Calculated properties

[DFT (r2SCAN)] amorphous InGaZnO4, O atom (bonded to 2 In and 1 Ga; 3.27 Å from the defect) at an O vacancy holding one H (charge -1; as H on metal; the missing O was bonded to 2 Ga and 1 Zn; nearest metals Ga at 1.6 Å, Zn at 1.6 Å, Ga at 1.9 Å, Zn at 3.6 Å and Ga at 3.8 Å) (remark: such values missed their lab check; a learned potential made the glass; metals trap two of the electrons, and in HSE06 such forms are almost never as stable as charge +1; includes a lasting rearrangement of the glass): C_Q(¹⁷O) = 4.47 MHz, EFG asymmetry parameter η = 0.30